First-principles data

DFT-PBEsol predicts that Al3B2N3As2 [R3m, rhombohedral] has a volume of 12 Å^3/atom. DFT-HSE06 gives ZnCd4Se3STe [C2, monoclinic] (Imm2 ordered phase, 20% dissimilar pairs) a computed band-gap energy of 1.4 eV.